Calculated properties

compound, space group, case, functional, result
K2CuAuF6, I4/mmm, -, DFT (LDA), ΔE_f -2.00 eV per atom
Mg4In3Ge, P4/mmm, -, AM05, ΔE_f -0.12 eV per atom
α-AgS2Sb, C2/c, ε_biax = +1.2% in the (100) plane, DFT-PBEsol, "elastic strain energy 0.813 meV/atom; average in-plane normal stress (+ tensile, − compressive) 0.513 GPa"
MnWZr10, P-1, -, DFT-PBEsol, Debye temperature from elastic wave velocities 265.5 K